Calculated properties

gaseous RuI(CO)2⁻, singlet, anion of: dicarbonyliodoruthenium
functional: ωB97X-D3(BJ)
charge on the Ru atom from Hirshfeld population analysis (HPA): 0.00 e
charge on the I atom from Hirshfeld population analysis (HPA): -0.45 e
Hirshfeld charge per carbonyl ligand: -0.28 e

gaseous Ru(Me-amd)(CO)2⁻, singlet, anion of: dicarbonyl(N,N'-dimethylacetamidinato)ruthenium
functional: ωB97X-D3(BJ)
charge on the Ru atom from Hirshfeld population analysis (HPA): 0.09 e
Hirshfeld charge on the N,N'-dimethylacetamidinato ligand: -0.41 e
Hirshfeld charge per carbonyl ligand: -0.34 e

gaseous Ru(PhEt)(cod)⁺, doublet, cation of: (1,5-cyclooctadiene)(ethylbenzene)ruthenium
functional: ωB97X-D3(BJ)
charge on the Ru atom from Hirshfeld population analysis (HPA): 0.40 e
Hirshfeld charge on the ethylbenzene ligand: 0.40 e
Hirshfeld charge on the 1,5-cyclooctadiene ligand: 0.19 e
Hirshfeld ρ_s(Ru): 0.71
Hirshfeld spin population on the ethylbenzene ligand: 0.10
Hirshfeld spin population on the 1,5-cyclooctadiene ligand: 0.19

gaseous RuEt⁺, triplet, rearranged, cation of: ethylruthenium
functional: ωB97X-D3(BJ)
charge on the Ru atom from Hirshfeld population analysis (HPA): 0.74 e
Hirshfeld ρ_s(Ru): 1.99

gaseous Ru(CO)2(CNMe), name: dicarbonyl(methyl isocyanide)ruthenium
functional: ωB97X-D3(BJ)
charge on the Ru atom from Hirshfeld population analysis (HPA): 0.12 e
lowest CO ligand charge (Hirshfeld): -0.16 e
maximum Hirshfeld partial charge among the CO ligands: -0.10 e
Hirshfeld charge on the methyl isocyanide ligand: 0.14 e

gaseous RuS⁻, quartet, anion of: ruthenium monosulfide
functional: ωB97X-D3(BJ)
charge on the Ru atom from Hirshfeld population analysis (HPA): -0.37 e
charge on the S atom from Hirshfeld population analysis (HPA): -0.63 e
Hirshfeld ρ_s(Ru): 2.56
Hirshfeld ρ_s(S): 0.44

gaseous RuBr2⁺, quartet, cation of: ruthenium dibromide
functional: ωB97X-D3(BJ)
remark: a ground state's spin is unsure
charge on the Ru atom from Hirshfeld population analysis (HPA): 0.73 e
Hirshfeld charge q(Br) per atom: 0.13 e
Hirshfeld ρ_s(Ru): 2.44
Hirshfeld spin on each Br: 0.28

gaseous RuMe(CO)⁻, triplet, anion of: carbonyl(methyl)ruthenium
functional: ωB97X-D3(BJ)
remark: a ground state's spin is unsure
charge on the Ru atom from Hirshfeld population analysis (HPA): 0.00 e
Hirshfeld (stockholder) charge of the coordinated methyl group: -0.50 e
CO ligand charge (Hirshfeld): -0.50 e
Hirshfeld ρ_s(Ru): 1.99
methyl Hirshfeld spin population: 0.05
Hirshfeld spin population on the carbonyl ligand: -0.04

gaseous RuF2(NH2)⁺, triplet, cation of: amidodifluororuthenium
functional: ωB97X-D3(BJ)
charge on the Ru atom from Hirshfeld population analysis (HPA): 1.04 e
Hirshfeld charge q(F) per atom: -0.15 e
amido ligand charge (Hirshfeld): 0.26 e
Hirshfeld ρ_s(Ru): 1.81
Hirshfeld spin on each F: 0.15
Hirshfeld ρ_spin(NH2): -0.12

gaseous RuEt(CO)⁻, singlet, anion of: carbonyl(ethyl)ruthenium
functional: ωB97X-D3(BJ)
remark: a ground state's spin is unsure
charge on the Ru atom from Hirshfeld population analysis (HPA): -0.22 e
Hirshfeld (stockholder) charge of the coordinated ethyl group: -0.34 e
CO ligand charge (Hirshfeld): -0.44 e

gaseous RuCl(CO)4⁺, singlet, cation of: tetracarbonylchlororuthenium
functional: ωB97X-D3(BJ)
charge on the Ru atom from Hirshfeld population analysis (HPA): 0.46 e
charge on the Cl atom from Hirshfeld population analysis (HPA): -0.15 e
lowest CO ligand charge (Hirshfeld): 0.14 e
maximum Hirshfeld partial charge among the CO ligands: 0.19 e

gaseous RuH2F2, name: difluorodihydridoruthenium
functional: ωB97X-D3(BJ)
charge on the Ru atom from Hirshfeld population analysis (HPA): 0.60 e
Hirshfeld charge q(H) per atom: -0.02 e
Hirshfeld charge q(F) per atom: -0.28 e
Hirshfeld ρ_s(Ru): 1.64
Hirshfeld spin on each H: -0.01
Hirshfeld spin on each F: 0.20

gaseous RuO2F, name: fluorodioxoruthenium
functional: ωB97X-D3(BJ)
charge on the Ru atom from Hirshfeld population analysis (HPA): 0.78 e
Hirshfeld charge q(O) per atom: -0.26 e
charge on the F atom from Hirshfeld population analysis (HPA): -0.26 e
Hirshfeld ρ_s(Ru): 0.68
Hirshfeld spin on each O: 0.11
Hirshfeld ρ_s(F): 0.10

gaseous Ru(cod)(CO)3⁻, doublet, rearranged, anion of: tricarbonyl(1,5-cyclooctadiene)ruthenium
functional: ωB97X-D3(BJ)
charge on the Ru atom from Hirshfeld population analysis (HPA): 0.22 e
Hirshfeld ρ_s(Ru): 0.52

gaseous Ru(CO)4(thf)⁻, doublet, in loosely held pieces, anion of: tetracarbonyl(tetrahydrofuran)ruthenium
functional: ωB97X-D3(BJ)
charge on the Ru atom from Hirshfeld population analysis (HPA): 0.07 e
Hirshfeld ρ_s(Ru): 0.33

gaseous RuO2Br, name: bromodioxoruthenium
functional: ωB97X-D3(BJ)
charge on the Ru atom from Hirshfeld population analysis (HPA): 0.66 e
Hirshfeld charge q(O) per atom: -0.27 e
charge on the Br atom from Hirshfeld population analysis (HPA): -0.12 e
Hirshfeld ρ_s(Ru): 0.63
Hirshfeld spin on each O: 0.10
Hirshfeld ρ_s(Br): 0.17